{"formula": "A-lanthanum(III) oxide", "case": "(10-11) surface, film thickness 11.8 Å", "xc": "r²SCAN+D3(BJ)-ATM+SOC", "remark": "doubtful: it includes the strain energy of another functional's geometry", "γ_surf [J/m²]": 1.5}
{"formula": "ordered Sn₀.₂Ge₀.₄Si₀.₄", "sg": "#44", "xc": "DFT-HSE06", "theoretical maximum bandgap in the neighbourhood of the Fermi energy [eV]": 0.548, "theoretical highest occupied to lowest unoccupied eigenvalue gap [eV]": 0.548}
{"formula": "Li₃AlGa₂O₆", "sg": "#12", "case": "neutral Li vacancy defect (Vac_Li) (site 2 of 2), calculated in a cell of 36 atoms", "xc": "MS1", "net μ_spin per cell [μB]": 1, "maximum atom-resolved spin moment [μB]": 0.163}
{"formula": "B-type yttrium(III) oxide", "case": "(001) surface, film thickness 22.5 Å", "xc": "DFT-HSE06", "ionization potential [eV]": 3.2}
{"formula": "BiSbS3", "sg": "C2/m", "case": "sheet, 1 layer", "xc": "PBEsol+D3(BJ)", "EA [eV]": 4.9}
{"formula": "platinum digermanide (PtGe₂)", "sg": "#225", "case": "(311) surface, film thickness 9.0 Å", "xc": "BLYP", "workfunction [eV]": 4.4}
{"formula": "CdZn₅O₆", "sg": "#157", "xc": "DFT-HSE06", "theoretical maximum bandgap in the neighbourhood of the Fermi energy [eV]": 2.106, "theoretical highest occupied to lowest unoccupied eigenvalue gap [eV]": 2.106}
{"formula": "Ag₃Ga₂Al₆", "sg": "#166", "case": "neutral interstitial Ga (Gaᵢ), 44-site supercell, all Δμ = 0 relative to the elemental phases", "xc": "DFT-PBEsol", "remark": "doubtful", "formation energy E_f [eV]": 2.0}
{"formula": "NbPt₆In", "sg": "#123", "case": "neutral C interstitial (Cᵢ), 32-site supercell, all Δμ = 0 relative to the elemental phases", "xc": "DFT-PBEsol", "formation energy E_f [eV]": 4.0}
{"formula": "Nb₄InB₂P", "sg": "#187", "case": "(11-20) surface, film thickness 8.2 Å", "xc": "DFT-r2SCAN", "⟨dNN⟩ [Å]": 2.331, "film thickness t from the outermost nuclear positions [Å]": 7.003, "minimum atomic pair distance r_min [Å]": 2.162}
{"formula": "tristrontium diphosphide (Sr₃P₂)", "sg": "#164", "case": "(10-10) surface, film thickness 8.8 Å", "xc": "PET-OMat-S+D3(BJ) (machine-learned potential)", "γ_surf [J/m²]": 1.1}
{"formula": "BeZnS2", "sg": "Pna21", "case": "Cu substituting for Zn, 1 in 8", "xc": "DFT-HSE06", "theoretical maximum bandgap in the neighbourhood of the Fermi energy [eV]": 3.396, "theoretical highest occupied to lowest unoccupied eigenvalue gap [eV]": 0.990, "net μ_spin per cell [μB]": 1, "maximum atom-resolved spin moment [μB]": 0.546}
{"formula": "CaSc₄Ni₅", "sg": "#123", "xc": "DFT-PBEsol", "wavenumber of the lowest-lying optical phonon at the Brillouin zone centre (negative if imaginary) [cm^-1]": 52.62}
{"formula": "CeRuSi₃", "sg": "#107", "case": "(100) surface, film thickness 6.2 Å", "xc": "DFT-PBEsol", "γ_surf [J/m²]": 1.6}
{"formula": "In2Al3As3Sb2", "sg": "Imm2", "case": "neutral Sb vacancy (next to 4 In), 50-atom cell, from the pure elements", "xc": "rev-vdW-DF2", "remark": "doubtful: it includes the strain energy of another functional's geometry", "formation energy E_f [eV]": 0.5}
{"formula": "Sc₂TaNbGe₂", "sg": "#115", "xc": "vdW-DF-C09", "density of states N(E) averaged over approximately EF ± 0.2 eV [states/eV per atom]": 0.975}
{"formula": "CaMgY₂O₈", "sg": "#8", "xc": "DFT-PBEsol", "volume per atom [Å^3/atom]": 13}
{"formula": "Zr₄Co₃Rh₃Ni₆", "sg": "#69", "xc": "PET-OMat-S (machine-learned potential)", "formation energy per atom [eV/atom]": -0.4}
{"formula": "HfPt9Zn2", "sg": "P4/mmm", "case": "neutral Hf-on-Zn antisite, 24-atom cell", "xc": "DFT-PBEsol", "density of states N(E) averaged over approximately EF ± 0.4 eV [states/eV per atom]": 0.582}
{"formula": "B₁₃C₂", "sg": "#166", "xc": "BEEF-vdW", "density of states N(E) averaged over approximately EF ± 0.4 eV [states/eV per atom]": 0.223}
{"formula": "Bi₂S₂Te", "sg": "#166", "case": "sheet, 2 monolayers", "xc": "MACE-MPA-0+D3(BJ) (machine-learned potential)", "energy of cleavage [J/m²]": 0.3}
{"formula": "In6Ga2Bi", "sg": "C2/m", "case": "(010) surface, 7.0 Å film", "xc": "DFT-PBEsol", "density of states N(E) averaged over approximately EF ± 0.2 eV [states/eV per atom]": 0.468}
{"formula": "YPt3P", "sg": "Pm", "case": "neutral Pt vacancy (12-fold site), 30-atom cell", "xc": "r²SCAN+SOC", "density of states N(E) averaged over approximately EF ± 0.4 eV [states/eV per atom]": 0.479}
{"formula": "beta-dimagnesium silicate", "xc": "DFT-PBEsol", "formation energy per atom [eV/atom]": -2.9, "expt.": "formation enthalpy = -2142 kJ/mol (β, 298 K, assessed from calorimetry and phase equilibria)"}
{"formula": "NiAg2Cu4", "sg": "Cm", "xc": "DFT-r2SCAN", "density of states N(E) averaged over approximately EF ± 0.4 eV [states/eV per atom]": 0.423}
{"formula": "Cs₂ThI₆", "sg": "#164", "case": "substitutional Cl on the I site (Cl_I), substituted fraction x = 1/18", "xc": "DFT-HSE06", "ΔE_sub [eV]": -1.0}
{"formula": "Sn₃GeSSe₇", "sg": "#8", "case": "sheet, 2 monolayers", "xc": "HSE06+D3", "theoretical smallest direct gap [eV]": 1.310}
{"formula": "Zr₄GaSnC₂", "sg": "#187", "case": "neutral Zr antisite on the Ga site (Zr_Ga), 32-site supercell, all Δμ = 0 relative to the elemental phases", "xc": "DFT-PBEsol", "formation energy E_f [eV]": 1.7}
{"formula": "MoIr₇", "sg": "#225", "xc": "DFT-HSE06", "density of states N(E) averaged over approximately EF ± 0.4 eV [states/eV per atom]": 0.566}
{"formula": "Ta₂CrFe₃", "sg": "#166", "case": "neutral Ta antisite on the Cr site (Ta_Cr), 24-site supercell, all Δμ = 0 relative to the elemental phases", "xc": "DFT-HSE06", "remark": "doubtful: it includes the strain energy of another functional's geometry", "formation energy E_f [eV]": 0.1}
{"formula": "CrWCN", "sg": "P3m1", "xc": "PBEsol+SOC", "density of states N(E) averaged over approximately EF ± 0.2 eV [states/eV per atom]": 0.512}
{"formula": "K₂PdO₂", "sg": "#36", "case": "neutral O vacancy defect (Vac_O) (7-fold site), calculated in a cell of 30 atoms", "xc": "DFT-HSE06", "theoretical maximum bandgap in the neighbourhood of the Fermi energy [eV]": 2.291, "theoretical highest occupied to lowest unoccupied eigenvalue gap [eV]": 2.291}